DFT results

- BaNb2O3(AsO4)2 (space group R-3m): r2SCAN meta-GGA distance between the nearest arsenic and oxygen atoms 1.65 Å, distance between the nearest niobium and oxygen atoms 1.89 Å, distance between the nearest barium and oxygen atoms 2.90 Å